Crystal & Symmetry & Case & Theory & Remark & Result \\
\hline
Nb$_{3}$In & P4/mmm & - & DFT-HSE06 & doubtful: it includes the strain energy of another functional's geometry & formation energy from the elements -0.10 eV atom⁻¹ \\
rocksalt BeTe & - & - & MS1 & - & volume per atom 18.8 Å^3/atom \\
BaGa2O4 & P21 & on the lattice of SrGa2O4 & DFT-HSE06 & - & calculated energy gap 5.17 eV \\
W$_{3}$Cu & Immm & - & DFT-HSE06 & - & average DOS within approximately ±0.2 eV of the Fermi level 0.546 states/eV per atom; mean Fermi velocity ⟨v$_{F}$⟩ 4.591 10⁵ m/s \\
Ti$_{4}$CuAl$_{3}$ & P4/mmm & - & DFT-PBEsol & - & formation energy from the elements -0.34 eV atom⁻¹ \\
SrMo2Si2C & P4/mmm & - & DFT-PBEsol & - & C$_{33}$ 233.5 GPa; C$_{44}$ 89.11 GPa; Drude ħω_p (rms average over x, y and z) 3.618 eV; basal-plane Drude plasma energy ħω_p 4.070 eV; free-carrier plasma energy in the c direction 2.477 eV; bulk resistivity × MFP, directional mean 16.41 10⁻¹⁶ Ω m² \\
Li2PbGeTeS2Se & Cm & - & DFT-PBEsol & - & hole eff. mass (directional harmonic avg.) 0.643 m_0; largest normal-mode wavenumber at the simulation cell's Brillouin-zone center 375.9 1/cm \\
LiAgGa$_{2}$Se$_{4}$ & I$\bar{4}$ & - & r2SCAN+SOC & - & hole eff. mass (directional harmonic avg.) 0.420 m_0 \\
Ru2Ga3 & I4/mmm & +1.5% uniaxial strain along [100] & optB88-vdW & - & average DOS within approximately ±0.2 eV of the Fermi level 0.444 states/eV per atom; strain energy 1.957 meV atom⁻¹; applied uniaxial stress (σ > 0 for tension) 2.744 GPa \\
C15 ZrCr$_{2}$ & Fd$\bar{3}$m & - & rVV10 & - & average DOS within approximately ±0.2 eV of the Fermi level 0.708 states/eV per atom \\
SrPtNi & Imma & - & r2SCAN+rVV10 & - & volume per atom 18.0 Å^3/atom \\
SrMgAl$_{4}$ & P6/mmm & +2% uniaxial strain along [11-20], other dimensions held & vdW-DF-cx & - & calculated energy gap 0.00 eV \\
VGe$_{2}$ & I4/mmm & +1.8% shear strain between [001] and [110] & TASK & - & average DOS within approximately ±0.2 eV of the Fermi level 0.387 states/eV per atom; mean Fermi velocity ⟨v$_{F}$⟩ 5.460 10⁵ m/s \\
LiYBr$_{4}$ & C2/m & - & r2SCAN+D3(BJ) & doubtful & hole eff. mass (directional harmonic avg.) 1.406 m_0 \\
NaCdIrH$_{6}$ & F$\bar{4}$3m & at 5 GPa & DFT-HSE06 & without LO-TO splitting & highest Γ-point phonon frequency 2179 1/cm \\
ScBS$_{3}$ & R$\bar{3}$c & - & DFT-PBEsol & - & bulk modulus 78 GPa \\